Ag2ZnAlTe4 (C2) was studied in r2SCAN+D4, where its DOS near E_F (about ±0.4 eV) equals 0.508 states/eV per atom. Ta2MoCN2 (Pm) was studied in HSE12s, where its DOS near E_F (about ±0.4 eV) equals 0.150 states/eV per atom. A neutral Zn vacancy in Y4ZnGa3 (Pmm2) (32-atom cell) was studied in HSE06, where its DOS near E_F (about ±0.4 eV) equals 0.684 states/eV per atom. A substitutional Cd impurity at the Mn site (Cd_Mn) in YMn2O6 (P-31m) (sublattice concentration 1/6) was studied in r2SCAN, where its DOS near E_F (about ±0.4 eV) equals 0.440 states/eV per atom, its near-E_F spin polarization equals 94.43 %, its net magnetic moment of the simulation cell (spin only) equals 10 μ_B and its maximum local spin moment equals 2.418 μ_B. A substitutional Pb impurity at the Mo site (Pb_Mo) in MoNi5 (F-43m) (sublattice concentration 1/4) was studied in HSE06, where its DOS near E_F (about ±0.4 eV) equals 0.582 states/eV per atom. Within TM, a substitutional Pd impurity at the In site (Pd_In) in PtIn2 (Fm-3m) (sublattice concentration 1/16) (remark: doubtful) is found to have a DOS near E_F (about ±0.4 eV) of 0.376 states/eV per atom. Within PBEsol, ZrNb3C2N2 (P4/mmm) is found to have a DOS near E_F (about ±0.4 eV) of 0.387 states/eV per atom. A substitutional Zr impurity at the Ti site (Zr_Ti) in Pb2TiNbO6 (P4/mmm) (sublattice concentration 1/4) was studied in r2SCAN, where its DOS near E_F (about ±0.4 eV) equals 0.286 states/eV per atom.